Calculated properties

Calculations on interstitial H near the interface of SiO2 on Si0.75Ge0.25(110) strained to Si (1.3 Å into the amorphous SiO2 from interface 1, bonded to 1 O at charge +1, bonded to 1 Si at charge -1) with TASK (remark: one site in one model; its rebonding leaves an atom further out short of a bond; the same calculation in HSE06 missed its lab check) yield a transition level above valence band of Si0.75Ge0.25 (+1/-1) of 0.00 eV.